DFT results

1. W2C [P-31m], Ge migration by the interstitial mechanism: r2SCAN germanium Bader net charge in the minimum-energy state -0.15 e, magnetic moment of the germanium atom in the minimum-energy configuration 0 μB, defect-induced volume change upon relaxation, lowest-energy state 14.2 Å³, minimum Ge-C distance in the ground state 2.23 Å, minimum Ge-W distance in the ground state 2.45 Å
2. molybdenum phosphide [P-6m2, no. 187], Ge_{Mo} center: r2SCAN net Bader charge of germanium 0.51 e, Ge site moment, m(Ge) 0 μB, V_rel 7.2 Å³, shortest Ge-P interatomic distance 2.53 Å, shortest Ge-Mo interatomic distance 3.19 Å